[r2SCAN on HSE06 geometries] m-HfO2, S-for-O substitution, charge -1, spin 1/2, on the O site with 3 Hf at a mean 2.08 Å, about C1 symmetry, nucleus: Hf with 7 O at 2.05 to 2.24 Å, 3.31 Å from the atom with the most spin (remark: hardly checked against measurements for such a metal; the orbital term is left out, and may be large; the isotropic part lacks core polarization): ¹⁷⁷Hf Fermi contact hyperfine interaction = 4.67 MHz, dipolar ¹⁷⁷Hf hyperfine coupling constant T (A∥ = a_iso + 2T) = -0.56 MHz